We ran HSE06+BSE on the francium lithium silver sulfide FrLiAg2S2 (C2/m) and found that its median optical transition energy is 5.189 eV. We ran HSE06 hybrid DFT on ZnCd7SeTe7 (Pmm2) and found that its median optical transition energy is 5.117 eV.